DFT results

r²SCAN run on C14 YOs2 (space group P63/mmc) (remark: not checked against measurements; the lattice has imaginary phonons at 295 K in one or more functionals) finished: area fraction of open FS sheets = 98 %, closed hole pocket share of the Fermi surface area = 2 %